ordered In0.25Ga0.25Al0.5N [C2/m] by HISS -> calculated minimum direct band gap 4.191 eV
Si2CGe [Fmm2], (100) surface, 12.2 Å film by r2SCAN meta-GGA -> surface formation energy 1.08 J m-2
delta′-Ti2N [I41/amd], Ge substituting for Ti, 1 in 20 by r2SCAN meta-GGA -> average DOS within approximately ±0.4 eV of the Fermi level 0.521 states/eV per atom
V4NiGa [Cmmm] by r2SCAN+rVV10 -> mean atomic volume 12.7 Å3/atom
TaMo5Pt10 [Immm] by DFT (PBEsol) -> aggregate compressional wave velocity VP 5.004 km s⁻¹, vt (polycrystal) 2.597 km s⁻¹, Debye temperature from elastic constants 350.1 K
(100)-oriented HfNiGe surface [Pnma], 12.9 Å slab by r2SCAN+rVV10 (remark: doubtful: it includes the strain energy of another functional's geometry) -> surface formation energy 2.69 J m-2
(100)-oriented TiNb4 surface [C2/m], 13.4 Å slab by SG4 -> E_vac − EF 3.64 eV
(10-10)-oriented MgIn2 surface [P-62m], 14.5 Å slab by PET-OMAD-S (machine-learned potential) -> surface formation energy 0.54 J m-2
ordered Rb0.5K0.5MgH3 [P4/mmm], substitutional barium impurity at the potassium site (Ba_K), substituted fraction x = 1/4 by DFT (PBEsol) -> calculated largest spacing between adjacent energy levels near the Fermi level 2.183 eV, calculated highest occupied to lowest unoccupied eigenvalue gap 0.000 eV
Hf3CoSi3 [C2/m] by LAK (remark: doubtful: the average over energy may be far from the value at the Fermi level itself, and can even change the other way) -> average DOS within approximately ±0.4 eV of the Fermi level 0.449 states/eV per atom
(110)-oriented SrSiAs2 surface [I-42d], 5.0 Å slab by PBEsol+D3(BJ) -> calculated energy gap 1.24 eV
ordered Sc4AsSe0.5S2.5 [Immm] by r2SCAN meta-GGA -> average DOS within approximately ±0.4 eV of the Fermi level 0.484 states/eV per atom, mixing energy relative to Sc4AsSe3 and Sc4AsS3 in the Cmmm structure 7.241 meV/atom
Pb8S4Se3Te [P-1] by r2SCAN meta-GGA -> lattice parameter along the a axis 4.329 Å, cell parameter along the b axis 7.485 Å, lattice constant c 15.01 Å
V5CAs3 [P63/mcm], substitutional manganese impurity at the vanadium site (Mn_V) (8-fold site), substituted fraction x = 1/20 by r2SCAN+rVV10 -> average DOS within approximately ±0.4 eV of the Fermi level 0.703 states/eV per atom, spin polarization ratio near the Fermi energy 16.32 %, net magnetic moment of the simulation cell (spin only) 9.59 μB, maximum site-projected spin moment 3.302 μB
(010)-oriented Sc3Hf2NbN6 surface [C2/m], 4.7 Å slab by HSE06 hybrid DFT -> E_vac − EF 2.83 eV
(110)-oriented Hf5CN4 surface [C2/m], 6.0 Å slab by HSE06 hybrid DFT (remark: doubtful: it includes the strain energy of another functional's geometry) -> surface formation energy 2.84 J m-2
WRh4Pt4 [I4/mmm] by DFT (PBEsol) (remark: without LO-TO splitting) -> maximum zone-center phonon frequency (no LO-TO splitting) 214 cm⁻¹
ordered Cd0.5Hg0.5Se0.5Te0.5 [P1] by HSE06 hybrid DFT -> calculated largest spacing between adjacent energy levels near the Fermi level 0.464 eV, calculated highest occupied to lowest unoccupied eigenvalue gap 0.464 eV
ZrTiAg [P4/nmm] by DFT (PBEsol) -> average DOS within approximately ±0.4 eV of the Fermi level 0.916 states/eV per atom, Hill shear modulus 43.40 GPa, VRH Young's modulus 116.1 GPa, stiffness matrix element C11 148.4 GPa, stiffness matrix element C12 110.0 GPa, stiffness matrix element C13 91.50 GPa
CdHg2SeTe2 [Cmc21], (100) surface, 20.2 Å film by HISS+SOC -> calculated energy gap 1.09 eV
K3OBr [P4/mbm] by SCAN+rVV10 (remark: doubtful: it includes the strain energy of another functional's geometry) -> enthalpy of formation -1.59 eV atom⁻¹
(010)-oriented Ba4SbBr5 surface [C2/m], 9.8 Å slab by mBEEF (remark: doubtful: it includes the strain energy of another functional's geometry) -> surface formation energy 0.36 J m-2
BaZn2 [Imma], substitutional calcium impurity at the barium site (Ca_Ba), substituted fraction x = 1/8 by HSE06 hybrid DFT -> average DOS within approximately ±0.4 eV of the Fermi level 0.575 states/eV per atom
Fe2Co3Ni2 [C2/m] by EAM (force field) -> lowest zone-center optical phonon frequency (negative if imaginary) 132.1 cm⁻¹
Sc3ZnN [R-3c] by PET-OMAD-S+D3(BJ) (machine-learned potential) (remark: without LO-TO splitting) -> maximum zone-center phonon frequency (no LO-TO splitting) 520 cm⁻¹
CoAu2Zn5, (100)-oriented film, thickness ≈ 8 Å, indices referred to the ordered cell by DFT (PBEsol) -> calculated energy gap 0.00 eV
NiSnSb [R-3m] by MACE-MPA-0 (machine-learned potential) -> Hill shear modulus 16.34 GPa, VRH Young's modulus 46.02 GPa, stiffness matrix element C11 105.3 GPa, stiffness matrix element C12 71.54 GPa, stiffness matrix element C13 75.19 GPa, stiffness matrix element C33 99.64 GPa
InGa5AlSb7 [Cm], neutral Sb vacancy (site 7 of 7), 28-atom cell, from the pure elements by r2SCAN meta-GGA -> E_f 3.15 eV
CaMg6La [P-6m2], neutral Mg-on-La antisite, 48-atom cell, from the pure elements by HSE06 hybrid DFT (remark: doubtful: it includes the strain energy of another functional's geometry) -> E_f 0.67 eV
Al2GaPAs2 [Imm2] by DFT-LDA -> mean atomic volume 21.5 Å3/atom
CaLaPt4 [F-43m], neutral calcium-on-lanthanum antisite (Ca_La), 24-atom host supercell, chemical potentials taken from the elemental phases by MS1 (remark: doubtful: it includes the strain energy of another functional's geometry) -> E_f 0.78 eV
(100)-oriented Y2HfGa2 surface [P4/mbm], 18.2 Å slab by r2SCAN+SOC (remark: doubtful: it includes the strain energy of another functional's geometry) -> surface formation energy 1.74 J m-2